Simulation summary

crystal; case; theory; remark; +6/+5 trap level above the valence band edge of amorphous InGaZnO4 [eV]; +6/0 trap level above the valence band edge of amorphous InGaZnO4 [eV]
nitrogen on oxygen's site with extra hydrogen near the interface of amorphous SiO2 on amorphous InGaZnO4, model 2; 1.5 Å into the a-InGaZnO4 from interface 1; HSE; "one site in one model; the passivant doesn't stay bonded at the defect; a nearby site is lower; a lower state of another sort isn't counted; includes a wider rearrangement of the stack; an unsure charge correction; its depth differs with its charge; this method missed its lab check"; 1.49; 1.60